Formula & Symmetry & Method & Result \\
\hline
K2MnTe2 & Ibam & r2SCAN+rVV10 & root-mean-square displacement of K along one axis at 0 K 0.068 Å; root-mean-square displacement of Mn along one axis at 0 K 0.051 Å; root-mean-square displacement of Te along one axis at 0 K 0.047 Å \\
Bi2W2O9 & Pbcn & r2SCAN meta-GGA & root-mean-square displacement of Bi along one axis at 0 K 0.032 Å; root-mean-square displacement of W along one axis at 0 K 0.027 Å; root-mean-square displacement of O along one axis at 0 K 0.058 Å \\
Ni3CoF8 & C222, #21 & r2SCAN+U & root-mean-square displacement of Ni along one axis at 0 K 0.042 Å; root-mean-square displacement of Co along one axis at 0 K 0.044 Å; root-mean-square displacement of F along one axis at 0 K 0.060 Å \\
IrSiSe & P21/c & r2SCAN meta-GGA & root-mean-square displacement of Ir along one axis at 0 K 0.026 Å; root-mean-square displacement of Si along one axis at 0 K 0.043 Å; root-mean-square displacement of Se along one axis at 0 K 0.035 Å \\
Ba2TaO4 & I4/mmm & r2SCAN meta-GGA & root-mean-square displacement of Ba along one axis at 0 K 0.036 Å; root-mean-square displacement of Ta along one axis at 0 K 0.026 Å; root-mean-square displacement of O along one axis at 0 K 0.059 Å \\
AgIn4AlTe8 & P-42m, #111 & r2SCAN+rVV10 & root-mean-square displacement of Ag along one axis at 0 K 0.054 Å; root-mean-square displacement of In along one axis at 0 K 0.044 Å; root-mean-square displacement of Al along one axis at 0 K 0.056 Å; root-mean-square displacement of Te along one axis at 0 K 0.043 Å \\
ScTaO4 & Pnc2, #30 & r2SCAN meta-GGA & root-mean-square displacement of Sc along one axis at 0 K 0.040 Å; root-mean-square displacement of Ta along one axis at 0 K 0.027 Å; root-mean-square displacement of O along one axis at 0 K 0.053 Å \\
La2HfO5 & Pnma, #62 & r2SCAN meta-GGA & root-mean-square displacement of La along one axis at 0 K 0.036 Å; root-mean-square displacement of Hf along one axis at 0 K 0.028 Å; root-mean-square displacement of O along one axis at 0 K 0.060 Å \\
VAu4 & I4/m, #87 & r2SCAN meta-GGA & root-mean-square displacement of V along one axis at 0 K 0.045 Å; root-mean-square displacement of Au along one axis at 0 K 0.033 Å \\
Nowotny–Juza LiCdAs & - & r2SCAN meta-GGA & root-mean-square displacement of Li along one axis at 0 K 0.098 Å; root-mean-square displacement of Cd along one axis at 0 K 0.044 Å; root-mean-square displacement of As along one axis at 0 K 0.043 Å \\
Rb2S2 & Immm, #71 & r2SCAN+rVV10 & root-mean-square displacement of Rb along one axis at 0 K 0.056 Å; root-mean-square displacement of S along one axis at 0 K 0.067 Å \\
BeZnSi2P4 & I-4, #82 & r2SCAN meta-GGA & root-mean-square displacement of Be along one axis at 0 K 0.067 Å; root-mean-square displacement of Zn along one axis at 0 K 0.044 Å; root-mean-square displacement of Si along one axis at 0 K 0.047 Å; root-mean-square displacement of P along one axis at 0 K 0.046 Å \\